Computed values

Task: estimate the HSE06 result for a carbon dopant on a nitrogen site (CN) in tetragonal FePdNi2N in P4/mmm (1/6 substitution) (remark: doubtful: it includes the strain energy of another functional's geometry).
Answer: substitutional energy 1.01 eV

Q: What does PBEsol+U give for an antimony dopant on a sulfur site (SbS) (site 3 of 8) in trigonal Mg2HgZn5S8 in P3m1 (1/24 substitution) (remark: doubtful: the moment doesn't fit the electron count, so bands are partly filled on this k-mesh)?
A: The net spin magnetic moment per cell is 0.718 Bohr magnetons and the maximum local spin moment is 0.168 Bohr magnetons.

Task: estimate the PBEsol result for a (100)-oriented film of SrAg2GaSi (thickness: approx. 9 Å, indexing: ordered cell, substitution: Zn for outermost Ag).
Answer: electronic density of states near the Fermi level (within about 0.2 eV) 0.428 states/eV per atom

Task: estimate the PBEsol result for a (11-20)-oriented film of Mn2ZnC (thickness: approx. 8 Å, indexing: ordered cell, substitution: Fe for outermost Mn).
Answer: electronic density of states near the Fermi level (within about 0.2 eV) 0.752 states/eV per atom, spin polarization ratio near the Fermi energy -29.42 % and maximum local spin moment 1.862 Bohr magnetons

Task: estimate the r²SCAN result for a rhodium dopant on a strontium site (RhSr) in orthorhombic Sr2CuO3 in Immm (1/10 substitution).
Answer: lattice parameter a 3.473 Å, length of lattice vector b 3.930 Å, c-axis length 12.68 Å and relative change in volume per atom -0.298 %

Task: estimate the r²SCAN result for an aluminum dopant on a silicon site (AlSi) (site 1 of 3) in orthorhombic Sr2Pt3GaSi4 in C222 (1/12 substitution).
Answer: lattice parameter a 6.033 Å, length of lattice vector b 6.062 Å, c-axis length 10.18 Å, average bond length at the dopant site (4 nearest neighbors) 2.513 Å and relative change in volume per atom 0.469 %

Task: estimate the r2SCAN+D3(BJ) result for a neutral P vacancy (site 2 of 3) in Ga2Al2NP3 in P1 (32-atom cell).
Answer: calculated largest energy gap near the Fermi level 0.683 eV and calculated E_LUMO − E_HOMO 0.000 eV

Q: What does HSE06 give for trigonal Nb3TiC2Ge2 in P3m1 (remark: doubtful: it includes the strain energy of another functional's geometry)?
A: The formation enthalpy is -0.72 eV/atom.

Q: What does PBEsol give for tetragonal Ta8Nb in I4/mmm?
A: The min. optical phonon freq. at Γ (imag. as negative) is 80.32 1/cm.

Q: What does PBEsol give for tetragonal CdZn3O4(100) in I-42m (7.0 Å thick film)?
A: The surface energy σ is 1.88 J m-2.

Q: What does SevenNet-0 (machine-learned potential) give for a neutral vacancy on the magnesium sublattice (VMg) in orthorhombic Ca3MgO4 in Pmmm (supercell size: 32 atoms, reference: pure elements)?
A: The energy of formation is 6.63 eV.

Task: estimate the BLYP result for monoclinic ZrVS4(010) in Pc (6.0 Å thick film).
Answer: ionization potential 5.44 eV

Task: estimate the rev-vdW-DF2 result for WCrCo2 in P4/mmm.
Answer: electronic density of states near the Fermi level (within about 0.4 eV) 0.912 states/eV per atom

Task: estimate the r²SCAN result for Ca4Au2Ge in R-3m.
Answer: electronic density of states near the Fermi level (within about 0.4 eV) 0.357 states/eV per atom

Task: estimate the PBEsol result for In substituting for Al in A15 Mo3Al in Pm-3n (12.5% In).
Answer: electronic density of states near the Fermi level (within about 0.4 eV) 0.447 states/eV per atom

Q: What does r2SCAN+SOC give for monoclinic Ca2GaAl2(010) in C2/m (4.5 Å thick film)?
A: The electronic density of states near the Fermi level (within about 0.2 eV) is 0.513 states/eV per atom.

Task: estimate the MS2 result for B substituting for C (site 3 of 3) in Si3C in R3 (1 in 12) (remark: doubtful: the moment doesn't fit the electron count, so bands are partly filled on this k-mesh).
Answer: net spin magnetic moment per cell 0.500 Bohr magnetons and maximum local spin moment 0.038 Bohr magnetons

Task: estimate the r²SCAN result for cubic VMo(110) in Pm-3m (12.9 Å thick film).
Answer: WF 4.70 eV

Q: What does HSE06 give for Au substituting for Pt in CaYPt2 in Fm-3m (1 in 16)?
A: The electronic density of states near the Fermi level (within about 0.4 eV) is 0.398 states/eV per atom.

Task: estimate the HSE06+D3(BJ) result for rhombohedral Ca2SCl2 in R-3m.
Answer: C44 11.24 GPa and ν_VRH 0.261

Task: estimate the HSE06 result for monoclinic Ni8Cu3 in C2/m.
Answer: magnetic moment 0.59 μB/atom

Q: What does HSE06 give for orthorhombic BaCu2Ga5(010) in Immm (7.1 Å thick film)?
A: The WF is 3.63 eV.

Task: estimate the DD-RSH-CAM result for Cs2ZnSbH in P21/m.
Answer: calculated energy gap 2.38 eV

Task: estimate the LAK result for Pt substituting for Ni in NiAlS2 in I-42d (25% Pt) (remark: doubtful: the cells may differ in a second way, such as a distortion that only some of them made, so their differences needn't come from the stated change).
Answer: electronic density of states near the Fermi level (within about 0.4 eV) 0.205 states/eV per atom, spin polarization ratio near the Fermi energy -94.29 % and maximum local spin moment 1.097 Bohr magnetons

Task: estimate the PBEsol result for the (110) surface of Mg3Pd2In in P4/mmm (4.4 Å film).
Answer: electronic density of states near the Fermi level (within about 0.2 eV) 0.558 states/eV per atom

Q: What does HSE06 give for Nb substituting for Lu in M'-LuTaO4 in P2/c (1 in 4)?
A: The calculated largest energy gap near the Fermi level is 3.528 eV, the calculated E_LUMO − E_HOMO is 1.611 eV, the net spin magnetic moment per cell is 2 Bohr magnetons and the maximum local spin moment is 1.457 Bohr magnetons.

Task: estimate the HSE06+D3(BJ) result for a two-dimensional crystal of monoclinic AgP2VS6 in P2/c (2L) (remark: not the ground state).
Answer: ionization potential 6.70 eV

Task: estimate the PBEsol result for an antimony dopant on a tin site (SbSn) in tetragonal CoSn2 in I4/mcm (1/16 substitution).
Answer: electronic density of states near the Fermi level (within about 0.4 eV) 0.537 states/eV per atom

Q: What does r²SCAN give for triclinic K2Cu3Se4O12 in P-1?
A: The calculated largest energy gap near the Fermi level is 2.086 eV and the calculated E_LUMO − E_HOMO is 0.962 eV.

Task: estimate the r²SCAN result for tetragonal ScRuNiSi2(100) in I-4m2 (5.8 Å thick film).
Answer: average nearest-neighbor distance 2.392 Å, slab thickness between the outermost nuclei 4.089 Å and shortest interatomic distance 2.246 Å

Task: estimate the MACE-MPA-0 (machine-learned potential) result for rhombohedral Cr2RhN(11-20) in R3m (5.4 Å thick film).
Answer: surface energy σ 2.34 J m-2

Task: estimate the HSE06 result for a neutral vacancy on the platinum sublattice (VPt) (12-fold site) in tetragonal Pt5InGe in P4/mmm (28-site supercell).
Answer: electronic density of states near the Fermi level (within about 0.4 eV) 0.300 states/eV per atom